DFT results

crystal, symmetry, functional, result
MoFe₂Ni, "P4/mmm, No. 123", r2SCAN, real dielectric function ε1(633 nm) 2.1; ε″(633 nm) 47
LiCe₂Ag₃S₆, "C2/m, No. 12", r²SCAN + spin-orbit coupling, hole-band spin splitting 0.00 meV; spin-splitting coefficient αVB 0.00 eV Å; SOC-induced conduction-band spin splitting 0.00 meV; conduction-band spin-splitting coefficient α 0.00 eV Å
Mg2PdSn2, C2/m, r2SCAN, "mean ε2 over 800–2500 nm (interband only, no Drude term) 30"
Ta3MnRu2, Cmmm, r2SCAN, average QTAIM atomic volume of Ta 14.0 Å3; average QTAIM atomic volume of Mn 13.2 Å3; average QTAIM atomic volume of Ru 18.2 Å3
Ba₂CrPuO₆, "Fm-3m, No. 225", r²SCAN+U, VB effective density of states at room temperature 4.9e+20 cm⁻³; energy separation to the next valence band of the same spin 0.00 eV; absolute VBM↑–VBM↓ separation 0.04 eV
SrIrGe₃, "I4mm, No. 107", r2SCAN, zz component of the Sr electric-field-gradient tensor in its principal axis system 1.28 ×10²¹ V/m²; asymmetry parameter η of the Sr EFG tensor 0.00; magnitude of the Sr quadrupole coupling constant 9.47 MHz; highest Sr NQR frequency 1.58 MHz
C₁₄H₁₂ClNO₃S, "P-1, No. 2", r²SCAN+rVV10 shifted to the HSE06 gap, "threshold energy for direct absorption of 1 per micrometer 4.54 eV; calculated absorption threshold measured from the band-gap energy 0.03 eV; threshold energy for direct absorption of 10 per micrometer 4.76 eV; α_direct at λ = 589 nm 0.00 per μm; ideal solar cell efficiency η (thickness L = 0.5 μm, direct absorption) 0.0 %"
MgZrSb, "I4/mmm, No. 139", r2SCAN, real dielectric function ε1(633 nm) 5.7; ε″(633 nm) 7.2